Computed values

r2SCAN meta-GGA predicts that the recoil ejection of SiF from the surface of Si(111), with one Cl on each top Si atom, then modified (Cl replaced by F: 5.2 per nm²) (kick along the outward normal to the group SiF as a whole, which has 3 Si-Si bonds to the surface and whose Si lies 2.06 Å below the highest atom, 1.15 nm² cell at 0 K) (remark: this method missed its lab check on differences between elements' cohesive energies) has a neutral SiF removal energy at frozen geometry of 6.13 eV. r2SCAN meta-GGA gives Be_i diffusion in Ta (tantalum metal) (space group P42/mnm) (remark: not checked against measurements) a formation energy of the highest transition state for Be migration, referenced to bulk Be of 2.34 eV. PBEsol on HSE06 geometries gives a nearest-neighbor In_Ga–Zn_Ga pair in wurtzite gallium(III) nitride (space group P63mc) (charge 0, spin 1/2, about Cs symmetry, nucleus: Zn with 4 N at 1.98 to 2.13 Å, part of the defect, 2.13 Å from the atom with the most spin) a ⁶⁷Zn quadrupolar coupling constant CQ of 27.2 MHz and a net unpaired spin inside the atomic Voronoi polyhedron of 0.039 electrons. PBEsol on HSE06 geometries predicts that Si on Al's site next to a vacancy of N in wurtzite AlN (space group P63mc) (charge -3, spin 1/2, about Cs symmetry, nucleus: Al with 3 N at 1.91 to 1.93 Å and 1 Si at 2.35 Å, 2.35 Å from the atom with the most spin) (remark: the isotropic part lacks core polarization) has an isotropic ²⁷Al HFCC of -17.4 MHz and a ²⁷Al dipolar hyperfine coupling b (A∥ = a_iso + 2b) of 1.36 MHz. harmonic transition-state theory on RPBE//rev-vdW-DF2 predicts that the reaction Al(CH3)2Cl* → Al(CH3)Cl* + CH3* on Al-terminated θ-CuAl2(001) precovered with 8.2 Cl per nm² (1.46 nm² cell) (remark: the surface itself rearranges; the layer rearranges into a higher form than its reference, and a lower one may exist; only an estimate, as no saddle converged; may be too fast, as any rise to the separated fragments isn't counted) has a log10 of the reactive uptake coefficient at 300 °C, excluding site blocking by the layer of -38.9. r2SCAN+rVV10 predicts that the reaction Ga(C2H5)3(g) → Ga(C2H5)2* + C2H5* (dissociative adsorption; the two halves go to the two atoms of one dimer) at whichever two nearby dimer atoms give the lowest path (bare Ge and bare Ge) on clean Ge(001)-2×1 (2.56 nm² cell) (remark: not checked against measurements) has an adsorption energy before reaction (negative if bound) of -1.24 eV, an energy of reaction, from isolated reactants to product of -2.38 eV and a reaction energy for the lowest-energy site found, from separated reactants to product of -2.50 eV. r2SCAN meta-GGA predicts that an In atom (neighbours O at 2.13, 2.18, 2.19, 2.20 and 2.60 Å; nearest metal Zn at 3.06 Å; 2.04 Å from the defect) with the most spin in its sphere at an O vacancy with one H 2.4 Å away (charge 0; as H on metal; the missing O was bonded to 2 In, 1 Ga and 1 Zn; the metals nearest to the vacant site are In at 2.0 Å, In at 2.0 Å, In at 2.6 Å, In at 3.3 Å and Ga at 3.5 Å) in In-Ga-Zn oxide (amorphous, 5:1:3 metal atomic ratio) (remark: a learned potential made the glass; the structure isn't a minimum in HSE06; it may ionize in a larger cell; this form is never the stable one in HSE06) has an integrated s spin density within the atom's PAW sphere of 0.090 electrons, a l = 1 projected spin population in the atom's PAW augmentation sphere of 0.043 electrons and a nd↑ − nd↓ in the atom's PAW sphere of 0.006 electrons. r2SCAN ΔSCF on r2SCAN+rVV10 geometries gives a C atom (in C6H5CoO; bonded to H, 2 C and Co; one of 5 alike) of the adsorbed product of the step CoCp(CO)2 → Co(C5H5)(CO)* + CO* on bare Rh(111) (coverage 1.01 per nm²) (remark: not checked against measurements; the product may have lower forms) an initial-state part of the C 1s shift (relative to C bonded to H, 2 C and Co in gaseous CoCp(CO)2, after adding the adsorbate-free surface's work function) of 0.68 eV. HISS gives vacant O site near the boundary between non-crystalline ZrO2 and non-crystalline SiO2 (4-coordinated site (all Zr) in amorphous ZrO2, 3.0 Å away from interface 2) (remark: one site in one model; a lower structure may be missing; the same calculation in HSE06 missed its lab check) a spacing of the (q/q−1) and (q+1/q) charge transition levels, U_eff = ε(q/q−1) − ε(q+1/q), at q = +1 of -0.83 eV. r2SCAN on HSE06 geometries predicts that a nearest-neighbor F_O–Y_Hf pair in baddeleyite-type hafnia (q = -1, S = 1/2, 3-fold coordinated O site with a mean Hf–O distance of 2.08 Å, approximate C1 symmetry) has a total spin population on the F atoms of 0.01 electrons, a total spin population on the Hf atoms of 0.64 electrons, a total spin population on the O atoms of 0.35 electrons and a total spin population on the Y atoms of 0.00 electrons. r2SCAN meta-GGA gives an In atom (bonded to 5 O; 2.70 Å from the defect) at interstitial H (charge -1; as a hydroxyl; nearest metals In at 2.6 Å, In at 2.7 Å, In at 2.7 Å, In at 2.7 Å and In at 2.7 Å) in In-Ga-Zn oxide (amorphous, 4:1:1 metal atomic ratio) (remark: not checked against measurements; a learned potential made the glass; the structure isn't a minimum in HSE06; it may ionize in a larger cell; metals trap two of the electrons, and in HSE06 such forms are almost never as stable as charge +1; without the cell's charged background, about 0.2 eV higher per unit of positive charge; with the core hole its sign may differ) an initial-state In 1s core-level shift (CLS) from the mean In binding energy in the defect-free film of 0.17 eV and an initial-state chemical shift of the In 1s XPS binding energy from the same atom's defect-free value of 0.27 eV. r2SCAN on HSE06 geometries gives a nearest-neighbor Be_B–C_N pair in h-boron nitride (at the measured lattice, charge +1, spin 1/2, about Cs symmetry, nucleus: B with 3 N at 1.44 to 1.46 Å, 1.46 Å from the atom with the most spin, mean of 2 alike, the lower in isotropic coupling's size of 2 such) (remark: in a test radical the isotropic part was over 25% off the all-electron value) an a_iso(¹¹B) of -11.7 MHz and a dipolar hyperfine coupling T of ¹¹B (A∥ = a_iso + 2T) of 2.82 MHz. DFT (PBEsol) predicts that a nearest-neighbor O_i–V_Al pair in Al (aluminum) (space group Fm-3m) (remark: not checked against measurements) has a defect formation energy relative to the lowest-energy O site of 0.65 eV. r2SCAN+rVV10 predicts that an unsupported 6-cation-layer Hf0.5Zr0.5O2 (101) slab cleaved from the tetragonal P42/nmc phase (indexed on a 3.6 × 3.6 × 5.2 Å cell, Hf and Zr in alternate planes, with 2 H2O taken up on each face, doped with 2 N for O and 1 O vacancy per 45 Å² cell, dopants in the outermost cation layer at the face with the higher vacuum level before doping) (remark: not checked against measurements) has a mean change in the vectors of bonds distant from the dopant sites of 0.01 Å. binary-encounter-Bethe (BEB) theory on G0W0 levels//ωB97X-D3(BJ) gives gaseous Zn(OH)2 (name: dihydroxozinc) (remark: not checked against measurements) a total electron-impact ionization cross section at 12 eV of 0.0741 Å², a total electron-impact ionization cross section at 15 eV of 0.728 Å², a total electron-impact ionization cross section at 20 eV of 1.97 Å², a total electron-impact ionization cross section at 30 eV of 3.93 Å², a total electron-impact ionization cross section at 50 eV of 5.97 Å² and a total electron-impact ionization cross section at 70 eV of 6.74 Å². BEEF-vdW on rev-vdW-DF2 geometries gives an ordered monolayer of the alcohol C18H38O (R-OH → RO* + ½ H2, R = octadecyl) on unmodified cobalt (0001) (molecules packed at 5.44 per nm², 2 to a cell) (remark: not checked against measurements) an average reaction energy per adsorbate (uncoated surface and gas as reference, negative = favourable) of -1.40 eV and a surface work function prior to functionalisation of 5.14 eV. RPBE//rev-vdW-DF2 predicts that the reaction Ru(dmbd)(CO)3* → Ru(dmbd)(CO)2* + CO* on Ru(0001) precovered with 7.5 CO per nm² (1.59 nm² cell, dmbd: 2,3-dimethylbutadiene) (remark: the reactant is unbound in this method, so this means little) has an activation energy from the adsorbed reactant of 0.10 eV. DD-r2SCAN gives a nearest-neighbor Si_Ga–V_Ga pair in InGaZnO4 (IGZO) (space group P2/m) (ordered cation arrangement, net magnetization 1 μB (q = +1), 0 μB (q = 0)) (remark: one charge is never the lowest (negative U); such values missed their lab check) a vertical emission energy for recombination of a conduction band electron with the defect in charge state +1 of 0.26 eV, a vertical optical transition energy for electron ionization at q = 0 of 3.39 eV, a vertical PL energy, valence band hole captured by the defect at q = 0 of 0.69 eV and a vertical optical ionization energy, hole to the valence band, initial charge state +1 of 3.82 eV. HSE06-D3(BJ)//r2SCAN+rVV10 gives the reaction Ti(NMe2)3* → Ti(NMe2)2* + NMe2* (further dissociation; following Ti(NMe2)4 → Ti(NMe2)3* + NMe2*; the grafted Ti is bonded to three N of the surface) on bare β-Si3N4(0001) (1.50 nm² cell) a calculated final-state thin-slab band gap (products adsorbed, surface states included) of 2.09 eV. r2SCAN meta-GGA gives InGaZnO4 (R3m) with Y on 11.1% of the In sites (1.4×10²¹ cm⁻³) (crystal with Ga and Zn in separate layers, periodic array of neutral dopants, at the undoped r2SCAN lattice, no spin-orbit coupling) (remark: not checked against measurements) a shift of the valence band maximum on doping, referenced to the host atomic cores of -0.008 eV, a spectral weight retained by the valence band edge of 99 %, an Y character at the top of the valence band of 0.1 %, a shift of the conduction band minimum on doping, referenced to the host atomic cores of 0.139 eV, a band-unfolding weight of the CBM state of 95 % and an atom-projected weight of Y at the conduction band edge EC of 0.9 %. r2SCAN meta-GGA gives (011) cleavage of TiSi (titanium monosilicide) (space group Pnma) (FeB-type structure, cell edges b < c < a) (remark: this method missed its lab check; r2SCAN probably overstates the clean faces' magnetism; leaves out plastic flow and lattice trapping) a lowest mode-I Griffith critical stress intensity KG among all crack-front directions of 1.09 MPa m^0.5 and a Griffith fracture toughness K_Ic (max. over crack front orientations) of 1.10 MPa m^0.5. r2SCAN meta-GGA gives a Ga atom (bonded to 4 O; 2.58 Å from the defect) at interstitial H (charge +1; as a hydroxyl; nearest metals Ga at 2.3 Å, Ga at 2.4 Å, Ga at 2.6 Å, Zn at 2.6 Å and Ga at 3.1 Å) in amorphous GaZnO_x (Ga/Zn = 5/1) (remark: not checked against measurements; a learned potential made the glass; without the cell's charged background, about 0.2 eV higher per unit of positive charge; with the core hole its sign may differ) an initial-state Ga 1s core-level shift (CLS) from the mean Ga binding energy in the defect-free film of 0.43 eV and an initial-state chemical shift of the Ga 1s XPS binding energy from the same atom's defect-free value of 0.21 eV. PBE0-D3(BJ)//ωB97X-D3(BJ) predicts that the reaction of W(OH)3Cl3 with H2O to form W(OH)4Cl2 and HCl in the gas phase (remark: the same calculation in ωB97M-V missed its lab check on activation energies; a lower saddle may exist) has an enthalpy of activation at 298 K (singlet pathway, from separated reactants) of 50.1 kJ/mol. HSE06 on r2SCAN geometries gives an O atom (bonded to 3 Ga at 1.81 to 2.12 Å) in amorphous In-Ga-Zn oxide (In:Ga:Zn = 1:4:1) (defect-free, quenched sample 6) (remark: such values missed their lab check; a learned potential made the glass) a ¹⁷O quadrupole coupling C_Q (eQV_zz/h) of 5.19 MHz.